First-principles data

[GGA-PBEsol] Sr₅Cr₅Si₆ (Cm, No. 8): calculated energy band gap = 0.00 eV
[PBE0] β-Si3N4 (P63/m), started as P63/m: calculated energy band gap = 6.55 eV; vs experiment: Si3N4 (amorphous): band gap = 5.0 eV (stoichiometric)